Calculated properties

We ran PBEsol ΔSCF on r²SCAN+rVV10 geometries on a surface Cu atom (bonded to 11 Cu, and to Si of the adsorbate; 1.2 Å below the adsorbate-free surface's top heavy atom) beside the adsorbed product of the step SiH2Cl2 → SiH2Cl* + Cl* on uncovered (110) face of copper (surface concentration Γ = 0.93 nm⁻²) (remark: its lab check passed, but had no case like this; the product may have lower forms) and found that its binding energy of the Cu 2p3/2 photoemission line (zero at the Fermi level, calibrated using one measured line) is 933.10 eV and its Cu 2p3/2 relative binding energy (substrate line set to zero) is 0.29 eV.